First-principles data

tetragonal Co2MnGa (P4/mmm, #123) / r2SCAN / net spin moment: 0.00 μ_B/atom; vs experimental value: Co2MnGa (cubic Heusler, Fm-3m): saturation moment per atom 1.01 μB
L10 CoPt (P4/mmm), interstitial Mg / r2SCAN (remark: with the framework broken) / binding energy of an extra magnesium atom to the host lattice: -1.00 eV
monoclinic CdAu2GeTe2Se2 (C2, #5) / HSE06 / calculated smallest direct gap: 1.86 eV
forsterite (Mg2SiO4) (Pnma, #62) / GW (G₀W₀@r2SCAN) / calculated band gap: 8.40 eV; vs experimental value: band gap 7.8 eV (forsterite)